Calculated properties

compound	case	method	remark	result
beta-silicon nitride	B-Si pair (B_{Si}–Si_{N}), on the N site with 3 Si neighbours at a mean 1.73 Å, net spin 1 μB at charge +1 and 0 μB at charge 0	DD-r2SCAN	the same atoms are lower as another defect; such values missed their lab check	vertical PL energy, conduction band electron captured by the defect at q = +1 3.52 eV; vertical excitation energy from the defect level to the CBM, initial charge state 0 5.71 eV; vertical emission energy for radiative capture of a hole by the defect in charge state 0 1.24 eV; vertical hole photoionization energy of the defect in charge state +1 3.43 eV
CdTe:Li (F-43m, N_Li = 9.0×10²⁰ cm⁻³, 6.25% of Cd sites)	periodic array of neutral dopants, at the undoped r2SCAN+rVV10 lattice, no spin-orbit coupling	TASK on r2SCAN geometries	the same calculation in HSE06 missed its lab check	shift of the absorption onset to higher energy on adding as many holes to the rigid bands of the undoped host 0.362 eV; rigid-band optical mass of the undoped host at the same hole density 0.640 m_e; rigid-band unscreened plasma energy of the pristine host at equal hole density 1.39 eV
clean amorphous Al2O3	surface Al atom (bonded to 4 O; 2.4 Å below the adsorbate-free surface's top heavy atom) beside reacted InMe3 (split into C2H6In (on O) and CH3 (on Al)), coverage 0.90 per nm²	r2SCAN+rVV10	one small patch, and a learned potential made the glass; other products may be lower	Al-O bond length (min) 1.74 Å; distance from Al to its farthest bonded O neighbor 1.79 Å
Al(C2H5)3 adsorbed on Al/Rh-terminated RhAl(110) precovered with 15.8 Al per nm²	1.01 nm² cell	r2SCAN+rVV10//rev-vdW-DF2	the same calculation in rev-vdW-DF2 missed its lab check on clean surfaces; the surface itself rearranges	adsorption energy E_ads (negative = bound) -1.39 eV; weakening of adsorption relative to the clean surface (positive if weaker) 0.59 eV
amorphous 3:1:1 indium-gallium-zinc oxide	In atom (with a share of the trapped electrons; neighbours O at 2.12, 2.13, 2.27 and 2.38 Å; nearest metal Ga at 2.76 Å; 1.62 Å from the defect) at an O vacancy (charge 0; the missing O was bonded to 2 In and 1 Ga; nearest metals In at 1.6 Å, Ga at 1.7 Å, In at 2.2 Å, In at 3.1 Å and Zn at 3.5 Å)	LAK on r2SCAN geometries	such values missed their lab check, which had only other elements; a learned potential made the glass; the sign means little, as η is near 1	¹¹⁵In quadrupole coupling C_Q (eQV_zz/h) -310 MHz; asymmetry parameter η of the electric field gradient tensor 0.99
gaseous Mo(CO)(PF3)	name: carbonyl(trifluorophosphine)molybdenum	binary-encounter-Bethe (BEB) theory on G0W0 levels//ωB97X-D3(BJ)	not checked against measurements; a ground state's spin is unsure	total electron ionization (EI) cross-section maximum 16.4 Å²; peak position of the electron-impact ionization cross section 84 eV
AlH(CH3)2 adsorbed on Al/Ru-terminated RuAl(110)	-	detailed balance with unit sticking on RPBE//rev-vdW-DF2	the same calculation in rev-vdW-DF2 missed its lab check on binding energies; some starts fell apart, so it may be short-lived	log10 of the desorption rate constant in s⁻¹ at 200 °C -2.6; log10 of the desorption rate constant in s⁻¹ at 300 °C 0.9; log10 of the desorption rate constant in s⁻¹ at 400 °C 3.3
the reaction SiH2Cl2* → SiHCl2* + H* on Si-terminated IrSi(011) (axes b < a < c) precovered with 2.5 CH2CHCH2 per nm²	1.57 nm² cell	harmonic transition-state theory on r2SCAN+rVV10//rev-vdW-DF2	the same calculation in rev-vdW-DF2 missed its lab check on clean surfaces' barriers	log10 of the forward rate constant in s⁻¹ at 200 °C 4.7; log10 of the forward rate constant in s⁻¹ at 300 °C 5.9; log10 of the forward rate constant in s⁻¹ at 400 °C 6.8; log10 k_b (s⁻¹ per site, unit coverages) at 300 °C -8.3; log10 of the reactive sticking coefficient at 300 °C, neglecting site blocking by the layer -6.7
gaseous MoCp(CO)2(NO)	name: dicarbonyl(cyclopentadienyl)(nitrosyl)molybdenum	binary-encounter-Bethe (BEB) theory on Hartree-Fock orbitals with an ωB97M-V threshold	not checked against measurements; its ionization threshold is unsure	8 eV total electron ionisation (EI) cross-section 0.0499 Å²; 10 eV total electron ionisation (EI) cross-section 0.763 Å²; 12 eV total electron ionisation (EI) cross-section 2.04 Å²
Si(111) surface with each outermost Si atom capped by one Cl atom	F atom (bonded to Si of the surface; F-surface Si 1.61 Å) of reacted XeF2 (split into Xe (with no bond to the surface) and 2 × F (on Si)), coverage 0.87 per nm²	r2SCAN+rVV10	other products may be lower	vertical distance above the highest heavy atom of the adsorbate-free surface 0.3 Å
reaction Ru(C2H5)Cp(CO)2* + O* → Ru(cyclo[CCHCHCHCH])(C2H5)(CO)2* + OH* on Ru(10-15) precovered with 5.9 O per nm²	1.69 nm² cell	r2SCAN+rVV10//rev-vdW-DF2	the same calculation in rev-vdW-DF2 missed its lab check on clean surfaces' barriers; the barrier may be far too high, as the path may not begin at the reactant's lowest pose; the layer rearranges into a higher form than its reference, and a lower one may exist; the search may have missed a lower arrangement of the layer; the clean surface's cell may differ in width	transition-state energy relative to that on the clean surface, both referenced to the gas phase 2.51 eV
interstitial O in amorphous InGaZnO4 of low density (5.53 g/cm³)	at a site where it rests at charge 0 as a peroxide ion, with O bonded to Zn at 2.00 Å, Ga at 2.05 Å, In at 2.38 Å, and O bonded to Zn at 1.97 Å, Zn at 2.11 Å, Fermi level at the conduction band minimum, against ½O2	DD-PBE0	a learned potential made the glass; not checked against measurements, and a related check on crystals missed; a single hole may be bound too weakly; one site in one model; includes a lasting rearrangement of the glass	formation energy at charge -1 -0.50 eV
bare Pd(111) slab	surface Pd atom (bonded to 9 Pd, and to N of the adsorbate; 0.2 Å above the adsorbate-free surface's top heavy atom) beside reacted NF3 (split into F2N (on Pd) and F (on Pd)), coverage 0.95 per nm²	r2SCAN ΔSCF on r2SCAN+rVV10 geometries	its lab check passed, but had no case like this; other products may be lower	Pd 3d5/2 core-level binding energy (CLBE, Fermi-level reference, aligned to one measured peak) 336.20 eV; ΔBE(Pd 3d5/2) vs. the substrate peak 1.11 eV; initial-state contribution to the Pd 3d5/2 core-level shift relative to the substrate peak 0.74 eV; final-state contribution to the Pd 3d5/2 core-level shift relative to the substrate peak 0.37 eV
LaCl3(10-10)	reaction La(C2H5)2* + Cl* → La vacancy + LaCl(C2H5)2(g) at a top La atom (originally bonded to 8 Cl), 1.96 nm² cell	HSE06-D3(BJ)//r2SCAN+rVV10	not checked against measurements	E_des of the etch product 4.56 eV
reaction Sc(N(CH3)2)3(g) + SiH2Cl2(g) → ScSi(s) + 3 CH3NCH2(g) + 3/2 H2(g) + 2 HCl(g)	-	ωB97M-V with measured sublimation enthalpies and rev-vdW-DF2's formation energy of the solid	this method missed its lab check	ΔH_r at 298 K 3.67 eV
the aqueous cleavage of the Si-C bond of Si(OSiH3)2(OH)-CH3 (a cluster model of a low-k organosilicate) by F⁻ with NH4⁺	3 further explicit waters, etchant at 1 mol/L, its parts already together, an alternative to the lowest path found, associative path	ωB97M-V/SMD//B3LYP-D4	this method missed its lab check	ΔG‡ at 25 °C (maximum rise in G from the reactants or any prior minimum) 176.8 kJ/mol